{"compound": "Ti at the (10-11)[1-210] symmetric tilt grain boundary in hcp Ru", "system": "one solute atom per 0.66 nm²", "method": "RPBE", "remark": "the same calculation in r2SCAN missed its lab check", "segregation energy at the most stable site, relative to a substitutional site in bulk Ru (negative = favorable segregation) [eV]": -0.25}